Within HSE06@PBE, a freestanding sheet of Bi$_2$OS$_2$ (P4/nmm, no. 129) (1 layer) is found to have an EA of 3.99 eV. Within DFT-PBE, AsP(11$\bar{2}$0) surface (R3m, no. 160) (21.8 Å film) is found to have an EA of 4.80 eV. SnPbS$_2$(110) surface (P4/mmm, no. 123) (11.8 Å film) was studied in vdW-DF-cx, where its EA equals 3.27 eV. PbCaO$_2$(100) surface (Pmma, no. 51) (4.9 Å film) was studied in DFT-PBE, where its EA equals 1.62 eV. A freestanding sheet of InGaSe$_2$ (P$\bar{3}$m1, no. 164) (2 layers) was studied in r2SCAN+D4, where its EA equals 4.22 eV. A sheet of MoSeTe (P63mc) (2 layers) was studied in DFT (LDA) (remark: doubtful), where its EA equals 3.73 eV. Within DFT (LDA), a freestanding sheet of SnBiSbS$_4$ (R3m, no. 160) (1 layer) (remark: doubtful) is found to have an EA of 5.19 eV. Within DFT-PBEsol, KCu$_3$S$_2$(100) surface (C2/m, no. 12) (13.2 Å film) is found to have an EA of 3.11 eV. Within PBE+D3(BJ), an atomically thin sheet of monoclinic ordered InTe0.25Se0.25S0.5 (Cm) (2 layers) (remark: doubtful) is found to have an EA of 4.73 eV. Pb$_2$SSe(110) surface (P4mm, no. 99) (12.3 Å film) was studied in DFT-PBEsol, where its EA equals 3.45 eV. Cd$_3$Hg$_2$SeTe$_4$(100) surface (I$\bar{4}$m2, no. 119) (9.3 Å film) was studied in DFT-PBE, where its EA equals 4.28 eV. InGaAsP(11$\bar{2}$0) surface (P3m1, no. 156) (4.1 Å film) was studied in DFT-PBEsol, where its EA equals 3.59 eV.